{"compound": "w-AlN", "system": "point defect V_N, charge 0, spin 1/2, about Cs symmetry, nucleus: Al with 3 N at 1.89 to 1.93 Å, 3.12 Å from the atom with the most spin, mean of 3 alike", "method": "HSE06 hybrid DFT", "quadrupole coupling constant C_Q(²⁷Al) [MHz]": 7.20, "electric field gradient asymmetry parameter": 0.36, "atomic spin population (Voronoi partitioning) [electrons]": 0.154, "integrated s spin density inside the atomic PAW sphere [electrons]": 0.018, "local p-channel spin population (PAW-sphere projection) [electrons]": 0.029, "d contribution to the site's PAW-sphere spin magnetisation [electrons]": 0.009}
{"compound": "CoSi2", "space_group": "No. 225", "system": "point defect Ge_Co", "method": "r2SCAN + defect scattering theory", "remark": "not checked against measurements", "dilute-limit defect resistivity per at.% [μΩ cm per at.%]": 5.80}
{"compound": "a-HfO2 with an OH site density of 6.7 sites/nm²", "system": "reaction [C6H6N]* + MoCl5 → Cl* + [C6H6N]MoCl4 at a full inhibitor layer of aniline (bound by aniline + OH* → C6H6N* + H2O; 4.2 per nm²), 1.19 nm² periodic slab, gas held at 10 Pa", "method": "transition-state theory on r2SCAN+rVV10", "remark": "not checked against measurements; from a constrained structure, not a true saddle; one patch of a glass that a learned potential made; with estimated vibrations", "log10 of the backward rate constant (s⁻¹) at 400 °C": -1.0, "decadic logarithm of the reaction probability per incident molecule at 400 °C": -6.7}
{"compound": "an N vacancy near the interface of Al2O3 on GaN(0001)", "system": "6.2 Å into the GaN from interface 2, the N face, (000-1), of GaN against Al2O3, at a site bonded to 4 Ga", "method": "HSE06 hybrid DFT", "remark": "one site in one model; this method missed its lab check", "spacing of the (q/q−1) and (q+1/q) charge transition levels, U_eff = ε(q/q−1) − ε(q+1/q), at q = +2 [eV]": -0.08, "spacing of the (q/q−1) and (q+1/q) charge transition levels, U_eff = ε(q/q−1) − ε(q+1/q), at q = +1 [eV]": 2.66, "spacing of the (q/q−1) and (q+1/q) charge transition levels, U_eff = ε(q/q−1) − ε(q+1/q), at q = 0 [eV]": 0.09}
{"compound": "substitutional F at the O site in a-InGaZnO with In:Ga:Zn = 1:3:2", "system": "O site, original bond lengths Ga–O 1.84 Å, Zn–O 1.98 Å, Ga–O 2.01 Å, Zn–O 2.16 Å", "method": "HSE06 hybrid DFT", "remark": "a learned potential made the glass; not checked against measurements; one site in one model", "reaction energy for filling the oxygen vacancy with ½F2 (charge state 0 → +1, Fermi level at the CBM, negative if favorable) [eV]": -3.81, "reaction energy for filling the oxygen vacancy with ½F2 (charge state +2 → +1, Fermi level at the CBM, negative if favorable) [eV]": -3.92}
{"compound": "a-In–Ga–Zn–O with cation ratio In:Ga:Zn = 2:1:1", "system": "Ga atom (bonded to 4 O; 2.61 Å from the defect) at an O vacancy holding one H (charge -1; as H on metal; the missing O was bonded to 2 Ga and 1 Zn; nearest metals Ga at 1.7 Å, Ga at 1.9 Å, Zn at 2.4 Å, Ga at 2.6 Å and Ga at 3.7 Å)", "method": "r2SCAN meta-GGA", "remark": "not checked against measurements; a learned potential made the glass; the structure isn't a minimum in HSE06; metals trap two of the electrons, and in HSE06 such forms are almost never as stable as charge +1; without the cell's charged background, about 0.2 eV higher per unit of positive charge; with the core hole its sign may differ", "initial-state contribution to the Ga 1s binding energy shift from the average over Ga atoms in the defect-free film [eV]": 0.17, "defect-induced initial-state shift in the Ga 1s binding energy of the same atom [eV]": 0.14}
{"compound": "α-Si3N4", "system": "point defect C_i", "method": "r2SCAN with HSE06 band edges", "remark": "a lower state may be missing; a charge may not be stable; the carriers may be the host's own; a further charge may be stable", "highest stable charge state [e]": 4}
{"compound": "(Gd, Ta)-codoped t-ZrO2 (P42/nmc) with dopants on 6.25% and 6.25% of cation sites, respectively", "system": "σ = 0, single SQS configuration, Zr28Gd2Ta2O64", "method": "DFT-LDA", "remark": "the same calculation in r2SCAN+rVV10 missed its lab check", "ΔE vs. Pca2_1 [meV per formula unit]": 0.5}
{"compound": "solid Zr(C5H5)2(Me)Cl", "system": "molecular crystal, P21/c, Z = 4 (primitive cell), ordered model of the disordered structure", "method": "r2SCAN-D4//rev-vdW-DF2", "remark": "the same calculation in rev-vdW-DF2 missed its lab check on differences between like compounds", "electronic sublimation energy (no vibrational corrections) [kJ mol⁻¹]": 90.2, "ΔH_sub(298 K) estimated as ΔE_static − 2RT [kJ mol⁻¹]": 85.3, "change in D4 dispersion energy on sublimation (static, gas minus crystal) [kJ mol⁻¹]": 50.3}
{"compound": "La2NiGa10", "space_group": "No. 139", "system": "r2SCAN-relaxed structure", "method": "LAK + Boltzmann transport with a constant mean free path", "remark": "the same calculation in r2SCAN missed its lab check; a component's sign depends on the scattering that is assumed; so anisotropic that a polycrystal's value can lie far from the mean", "weak-field ordinary Hall coefficient at 295 K with the magnetic field along the a axis [×10⁻¹⁰ m³/C]": 18.7, "weak-field ordinary Hall constant at 295 K for a c-axis field (positive if hole-like) [×10⁻¹⁰ m³/C]": -1.30, "ordinary Hall coefficient R_0 in the weak-field limit at 295 K, averaged over directions (negative for electron-like carriers) [×10⁻¹⁰ m³/C]": 12.0}
{"compound": "amorphous InGaZnO4 with a low mass density of 5.24 g cm⁻³", "system": "O atom (bonded to 1 In, 1 Ga and 1 Zn; 2.80 Å from the defect) at an O vacancy holding one H (charge -1; as H on metal; the missing O was bonded to 2 Ga and 2 Zn; nearest metals Ga at 1.8 Å, Zn at 2.5 Å, Ga at 2.9 Å, In at 3.3 Å and Zn at 3.5 Å)", "method": "HSE06 on r2SCAN geometries", "remark": "such values missed their lab check; a learned potential made the glass; it may ionize in a larger cell; metals trap two of the electrons, and in HSE06 such forms are almost never as stable as charge +1; includes a lasting rearrangement of the glass", "NQCC C_Q for ¹⁷O [MHz]": -5.46}
{"compound": "a-ZrO2/a-SiO2 interface with a nearby oxygen vacancy", "system": "1.2 Å into the amorphous ZrO2 from interface 1, total charge +1, reaction: H in the O vacancy → the vacancy + H on a nearby anion", "method": "r2SCAN meta-GGA", "remark": "one path at one site in one model; an end point may not be fully relaxed; may include a change elsewhere in the stack; more than one step, with one saddle converged; the path dips below its start; not checked against measurements", "forward barrier height [eV]": 2.57}
{"compound": "α-MoSi2", "space_group": "I4/mmm", "system": "Ni on Mo's site", "method": "r2SCAN meta-GGA", "remark": "not checked against measurements", "V_rel [Å3]": -2.5, "rate of change of formation energy with (001) in-plane biaxial tensile strain [meV/%]": 37, "strain derivative of the defect formation energy under uniaxial tension along [100] [meV/%]": 14}
{"compound": "gaseous Ru(CO)2(PF3)⁺", "system": "doublet, cation of: dicarbonyl(trifluorophosphine)ruthenium", "method": "ωB97X-D3(BJ)", "net atomic charge of ruthenium in the Hirshfeld scheme [e]": 0.45, "stockholder (Hirshfeld) charge on each carbon monoxide ligand [e]": 0.14, "Hirshfeld charge of the trifluorophosphine ligand [e]": 0.28, "net Hirshfeld spin population at the Ru site": 0.97, "ρ_spin per CO ligand (Hirshfeld)": 0.01, "Hirshfeld spin population on the trifluorophosphine ligand": 0.02}
{"compound": "freestanding (110)-oriented ZrO2 thin film 8 cation layers thick, cut from the ferroelectric orthorhombic Pca2_1 phase", "system": "c as the polar axis, biaxial strain of +3%, no adsorbates", "method": "r2SCAN+rVV10", "remark": "not checked against measurements", "average bond length d_avg in cation layer 1 from the surface (mean of both sides of the slab) [angstrom]": 2.077, "average bond length d_avg in cation layer 2 from the surface (mean of both sides of the slab) [angstrom]": 2.157, "average bond length d_avg in cation layer 3 from the surface (mean of both sides of the slab) [angstrom]": 2.158, "average bond length d_avg in cation layer 4 from the surface (mean of both sides of the slab) [angstrom]": 2.164}
{"compound": "a bilayer of H-WSTe (S-W-Te from the bottom) on WSe2 in AbA BaB stacking", "system": "sites lettered from the bottom, anions in capitals, strained to a common lattice", "method": "DFT-LDA", "remark": "not checked against measurements", "valence band edge referenced to the upper vacuum level [eV]": -3.834, "energy of the conduction band bottom with the top-side vacuum level set to zero [eV]": -3.306}